{"formula": "gas-phase protolysis Rh(cod)Cp + HBr → Rh(cod)Br + CpH", "case": "cod: 1,5-cyclooctadiene", "xc": "ωB97X-D3(BJ)", "activation entropy at 298 K and 1 bar relative to the separated reactants on the singlet surface [J/(mol K)]": -153.5, "vibrational zero-point component of Δ‡H on the singlet PES referenced to the separated reactants [kJ mol⁻¹]": 1.5}
{"formula": "monoclinic ZrO2", "case": "point defect Nb_{Zr}, charge 0, spin 1/2, about C1 symmetry, nucleus: Zr with 7 O at 2.05 to 2.28 Å, 3.43 Å from the atom with the most spin", "xc": "PBEsol on HSE06 geometries", "site spin magnetisation (Voronoi-cell integration) [electrons]": 0.014}
{"formula": "Os_1 on Pt(111)", "xc": "r2SCAN+rVV10", "distance to the closest Pt atom at the energetically most favorable site [Å]": 2.41, "height h at the preferred adsorption site, above the top atom of the clean surface [Å]": 1.65, "Bader charge at the preferred adsorption site [e]": 0.40, "adatom local spin magnetic moment, magnitude, by Hirshfeld analysis at the energetically most favourable site [μB]": 2.38, "energy of the hcp hollow relative to the fcc hollow [eV]": 0.245}
{"formula": "corundum (Al2O3)", "case": "point defect Hg_{Al}, charge +1, spin 1, about C3 symmetry, nucleus: Hg with 6 O at 2.06 to 2.17 Å, part of the defect and with the most spin", "xc": "HSE06 hybrid DFT", "site spin magnetisation (Voronoi-cell integration) [electrons]": 0.423, "site-projected net spin of s character (PAW sphere) [electrons]": -0.044, "p-orbital spin population in the atom's PAW sphere [electrons]": -0.041, "Nd↑ − Nd↓ in the atom's PAW sphere [electrons]": 0.474}
{"formula": "reaction Mo((CH3)3CN)2(N(CH3)2)2* → Mo(CH3C(CH2)(CH3)N)((CH3)3CN)(N(CH3)2)2* + H* on Si-terminated tetragonal MoSi2(112) precovered with 4.8 CH3 per nm²", "case": "1.65 nm² of surface per periodic cell", "xc": "rev-vdW-DF2", "remark": "the surface itself rearranges; the layer rearranges into a higher form than its reference, and a lower one may exist", "carbon-hydrogen distance in the activated complex (bond being broken) [Å]": 1.65, "magnitude of the TS imaginary frequency with the slab atoms held fixed [cm^-1]": 997, "q_Bader(ads) at the TS [e]": -1.21, "zero-point energy correction to the forward activation energy [eV]": -0.04}
{"formula": "zircon-type ZrSiO4", "case": "point defect P_{O}", "xc": "DD-RSH-CAM", "remark": "this method missed its lab check on levels", "zero-phonon line (ZPL) for hole capture at q = -1 [eV]": 4.95, "relaxation energy for hole capture in charge state -1 [eV]": 0.93, "mean phonon energy ħω for hole capture at q = -1 [meV]": 76, "lower bound on the Huang–Rhys factor S for hole capture in charge state -1": 12.2, "classical nonradiative hole-trapping barrier (defect charge -1 before capture) [eV]": 4.37, "PL band maximum ħω_max for radiative capture of a VBM hole in charge state -1 [eV]": 4.02}
{"formula": "Ni at the Ir(111)/α-Al2O3(0001) coincidence interface with Al-terminated α-Al2O3", "case": "most favourable interstitial site, a single solute atom per 0.77 nm², 3:1 in-plane cell ratio, misoriented by 30°, Al2O3 strained -1.1%/-1.1%", "xc": "r2SCAN meta-GGA", "remark": "not checked against measurements; an idealized interface, with no sites tried inside the Al2O3; the cell's two interfaces act on each other across the thin layer", "energy change on moving the solute from a substitutional site in bulk Ir to the segregation site [eV]": 0.47}
{"formula": "GaN", "sg": "F-43m", "xc": "r2SCAN meta-GGA", "Bader charge of Ga on the site beside 4 N [e]": 1.61, "Bader charge of N on the site beside 4 Ga [e]": -1.61}
{"formula": "α-quartz SiO2(0001) surface with 9.7 geminal silanols/nm²", "case": "band of the Si-O stretch of OH bonded to Hf and Si (one mode per cell) at the reacting site after the step O-H* + HfCl4 → O-HfCl3* + HCl, cell covering 1.4 square nanometres", "xc": "DFT (PBEsol)", "remark": "not checked against measurements; the product may have lower forms; less sure, as it couples to atoms that were held", "IR band intensity per simulation cell (electric field along the surface normal) [km/mol]": 46}
{"formula": "near-interface V_S, amorphous HfO2 on 1L MoS2", "case": "interface 2, 1.5 Å into the single-layer MoS2, bonded to 3 Mo", "xc": "HSE06+D3(BJ)", "remark": "one site in one model; a broken-symmetry spin state; this method missed its lab check", "configuration-coordinate difference ΔQ between the 0 and -1 charge states [amu^½ Å]": 1.7}
{"formula": "F/a-HfO2 at 6.7 F atoms nm⁻²", "case": "F atom (bonded to Si, and to Hf of the surface; one of 3 alike) of intact adsorbed SiF4, surface concentration Γ = 0.84 nm⁻²", "xc": "PBEsol ΔSCF on r2SCAN+rVV10 geometries", "remark": "its lab check passed, but had no case like this; one small patch, and a learned potential made the glass; the surface is metastable, as it has a lower form; a bond of the surface opens", "binding energy Eb of the fluorine 1s level with respect to the vacuum level of the surface without adsorbates (calibrated to one measured line) [eV]": 691.80}
{"formula": "reaction Cu(hfac)(cod)* + O* → Cu(hfac)* + cyclo[CH(O)CH2CH2CHCHCH2CH2CH]* on Cu(111)", "case": "cod: 1,5-cyclooctadiene, hfac: hexafluoroacetylacetonate", "xc": "r2SCAN+rVV10//rev-vdW-DF2", "remark": "the same calculation in rev-vdW-DF2 missed its lab check; the saddle is only one stage's, and another may be higher; the barrier may be far too high, as the path may not begin at the reactant's lowest pose; DFT didn't follow the whole path", "energy barrier measured from the isolated adsorbed reactants [eV]": 0.87}
{"formula": "the aqueous cleavage of the Si-N bond of SiCl(OH)2-NHSiH3 (a cluster model of nitride with leftover Cl) by OH⁻ with N(CH3)4⁺", "case": "3 further explicit waters, etchant at 1 mol/L, its parts already together, associative path", "xc": "PBE0-D3(BJ)/SMD//B3LYP-D4", "remark": "this method missed its lab check; the change with temperature is unreliable; ωB97M-V's Si-N barriers are far below those from measured etch rates", "log₁₀(k_TST/s⁻¹) per bond (80 °C, [preassociated etchant] = 1 M)": 2.2}
{"formula": "amorphous multicomponent oxide with In, Ga and Zn cations in a mole ratio of 4:1:1", "case": "O atom (bonded to 1 In and 2 Zn; 3.71 Å from the defect) at an O vacancy (charge 0; the missing O was bonded to 3 In and 1 Zn; nearest metals In at 1.9 Å, In at 2.2 Å, Zn at 2.5 Å, In at 2.6 Å and Ga at 3.2 Å)", "xc": "r2SCAN meta-GGA", "remark": "not checked against measurements; a learned potential made the glass; with the core hole its sign may differ", "O 1s binding energy shift without final-state effects, relative to the O average in the defect-free film [eV]": -0.45, "O 1s binding energy shift without final-state effects, relative to the same atom in the absence of the defect [eV]": 0.29}
{"formula": "single Zn atom adsorbed on bare Ge(100) in the p(2×2) asymmetric-dimer reconstruction", "xc": "DFT (PBEsol)", "remark": "the same calculation in r2SCAN+rVV10 missed its lab check on barriers", "minimum activation energy for surface diffusion by hopping [eV]": 0.364, "hopping barrier in the direction with the second-lowest diffusion barrier [eV]": 0.628}
{"formula": "2×1-reconstructed Si0.5Ge0.5(100) surface, one Cl per dimer atom", "case": "etch step Cl(g) → Cl (on the site's own Ge), with none of the surface's bonds parted, though Ge-Ge is stretched to 3.0 Å (the first reaction of Cl• near the Ge-Si dimer bond of (*Ge)2(*SiCl)GeCl), one Ge whose initial neighbour distances are Cl 2.16, Ge 2.44, Ge 2.45, Si 2.47 Å, in a 1.22 nm² cell", "xc": "RPBE//r2SCAN+rVV10", "remark": "r2SCAN+rVV10 missed its lab check on barriers; another bond may react more easily; its electronic state is in doubt; one random arrangement of the alloy; semilocal DFT tends to lower or remove radicals' barriers; the etchant has already bound at the start; the saddle may be that of another motion", "ETS − EIS [eV]": 0.22}
{"formula": "In-Ga-O in the amorphous phase (In:Ga at. ratio 2:1)", "case": "In atom (bonded to 5 O at 2.05 to 2.24 Å), undefected host, quenched structure no. 5", "xc": "r2SCAN with semicore states", "remark": "such values missed their lab check, which had only other elements; a learned potential made the glass", "nuclear quadrupole interaction constant C_Q(¹¹⁵In) [MHz]": 337}
{"formula": "polar orthorhombic (Pca21) ZrO2 with Ba on 3.12% of the cation sites and Nb on 6.25% of the cation sites", "case": "no applied stress, one SQS realization with cell contents Zr29Nb2BaO64", "xc": "HSE06 on r2SCAN+rVV10 geometries", "remark": "not checked against measurements", "calculated band-gap energy (counting any defect levels) [eV]": 4.39}
{"formula": "Ga-Zn-O in the amorphous phase (Ga:Zn at. ratio 2:1)", "case": "O atom (neighbours Ga at 1.80 Å (which has 4 O), Zn at 1.90 Å (4 O), Zn at 1.97 Å (5 O)), defect-free, melt-quenched sample 7, broadened by 1 eV, energy scale aligned to the experimental peak of ZnO", "xc": "r2SCAN with half a core hole", "remark": "such values missed their lab check; a learned potential made the glass", "O K-edge absorption threshold (taken at a cross-section of 0.25 Mb) [eV]": 532.21, "intensity-weighted mean energy of the O K-edge absorption (528–548 eV) [eV]": 539.53, "position of the 1st of 2 absorption peaks at the O K edge [eV]": 534.0, "energy of the 2nd of 2 peaks in the O K-edge XANES [eV]": 537.0}
{"formula": "W(110) covered by half a monolayer of O in 3-fold hollow sites with (2×1) periodicity", "case": "band of the rock of CH3 bonded to Si (mixed with the antisymmetric Si-C stretch of CH3 bonded to Si; the 3rd highest in wavenumber of 3 such; 3 modes per cell) at the reacting site after the step SiMe3(NMe2) → SiMe3* + NMe2*, cell covering 1.1 square nanometres", "xc": "r2SCAN+rVV10", "remark": "such values missed their lab check in r2SCAN+rVV10; the product may have lower forms", "harmonic wavenumber of the lowest mode in the band [cm^-1]": 668, "position of the band's highest-lying mode in the harmonic approximation [cm^-1]": 691}
{"formula": "aqueous equilibrium [Hf(OH)4(H2O)2] + C4H4O4 + H2O ⇌ [Hf(C4H2O4)(OH)2(H2O)5]", "case": "ligand, in any protonation state: maleate", "xc": "r2SCAN-D4/SMD//B3LYP-D4 with 12 explicit outer waters", "remark": "not checked against measurements, and ωB97M-V/SMD's mean absolute error on binding constants is 2.5 log units", "logarithmic equilibrium constant log K at 25 °C": 8.2}
{"formula": "clean Si(100) p(2×2) with buckled dimers", "case": "reaction SiH3(NiPr2) → SiH3* + NiPr2* (dissociative adsorption), calculated in a cell of 1.18 square nanometers", "xc": "r2SCAN+rVV10", "ΔE_ZPE for the forward barrier from the adsorbed state [eV]": -0.01, "vibrational zero-point contribution to the saddle-point energy relative to the reactants at infinite separation [eV]": 0.00, "ZPE correction to E_ads (before reaction) [eV]": 0.01}
{"formula": "gas-phase dissociative ionization e⁻ + Co(CO)(NO)(PMe3) → Co(CO)(NO) + PMe3⁺ + 2 e⁻", "xc": "ωB97M-V//ωB97X-D3(BJ)", "remark": "not checked against measurements; spin-contaminated", "thermochemical onset at 0 K [eV]": 9.32}
{"formula": "(10-14) MnCl2 surface", "case": "reaction Mn(N2H4)* + N2H4(g) → Mn(N2H4)2* at a top Mn atom (originally bonded to 5 Cl), simulation cell with a 1.58 nm² cross-section parallel to the surface", "xc": "rev-vdW-DF2//r2SCAN+rVV10", "remark": "not checked against measurements", "reaction energy of the ligand's uptake [eV]": -1.41}